Simulation summary

* rock-salt LaS [Fm-3m]: PET-OMAD-S (machine-learned potential) formation energy -2.07 eV/atom [experimental value: formation enthalpy -109 kcal/mol (298 K)]